Simulation summary

| Compound | Space group | Case | Theory | Result |
|---|---|---|---|---|
| monoclinic HfO2 | P21/c | In on Hf's site next to N on O's site, charge +3, spin 1/2, on the O site with 3 Hf at a mean 2.08 Å, about C1 symmetry | PBEsol on HSE06 geometries | spin population summed over all Hf atoms 0.03 electrons; spin population summed over all In atoms 0.00 electrons; spin population summed over all N atoms 0.59 electrons; spin population summed over all O atoms 0.38 electrons |
| α-cristobalite SiO2(101) with 4.9 single silanols per nm² | - | reaction O-Mn(EtCp)* + NH3 → O-Mn(NH2)* + EtCpH (co-reactant's ligand exchange; following O-H* + Mn(EtCp)2 → O-Mn(EtCp)* + EtCpH; the grafted Mn is bonded to one O and one OH of the surface), 1.63 nm² cell | r²SCAN+rVV10 | difference in zero-point energy between the transition state and the adsorbed state -0.15 eV; zero-point vibrational energy (ZPVE) correction to the TS energy, relative to the separated reactants -0.05 eV; ZPE correction to the adsorption energy of the unreacted adsorbed state 0.10 eV |